1. shorted GaN thin-film capacitor (wurtzite structure, (0001) orientation) with MoN(0001) electrodes terminated by molybdenum, 8 cation planes thick, NiAs-type MoN strained to fit the film, single domain: r²SCAN+rVV10 (remark: not checked against measurements) second in-plane principal strain ε$_{2}$ of the electrode lattice-matched to the film (tension positive) -3.4 %, upper principal value of the electrode's lattice-mismatch strain when fitted to the film (positive if stretched) -3.4 %
2. (001)-oriented polar orthorhombic Hf$_{0.5}$Zr$_{0.5}$O$_{2}$ (space group Pca2_1) between short-circuited niobium-terminated NbN(111) electrodes, ordered alloy, 8 cation layers thick, NbN (NaCl structure) strained to the film's in-plane lattice, single-domain state, abrupt interfaces, polarization zero at cubic fluorite: r²SCAN+rVV10 (remark: not checked against measurements) second in-plane principal strain ε$_{2}$ of the electrode lattice-matched to the film (tension positive) -3.0 %, upper principal value of the electrode's lattice-mismatch strain when fitted to the film (positive if stretched) -2.7 %
3. shorted metal-ferroelectric-metal structure of Pca2_1 Hf$_{0.5}$Zr$_{0.5}$O$_{2}$(111) with Ru(0001) as top and bottom electrodes, d = 4 cation planes, ordered cation sublattice, hcp Ru strained to be commensurate with the film, one domain, abrupt junctions, P referred to the cubic fluorite parent phase: r²SCAN+rVV10 (remark: not checked against measurements) second in-plane principal strain ε$_{2}$ of the electrode lattice-matched to the film (tension positive) -0.1 %, upper principal value of the electrode's lattice-mismatch strain when fitted to the film (positive if stretched) 2.6 %
4. shorted MFM stack of CoAl(110)/o-HfO$_{2}$(001) (Pca21)/CoAl(110), 8 cation monolayers, single-domain state, abrupt contacts to CsCl-type CoAl strained onto the film, P defined relative to centrosymmetric cubic fluorite: r²SCAN+rVV10 (remark: not checked against measurements) second in-plane principal strain ε$_{2}$ of the electrode lattice-matched to the film (tension positive) -7.3 %, upper principal value of the electrode's lattice-mismatch strain when fitted to the film (positive if stretched) -5.6 %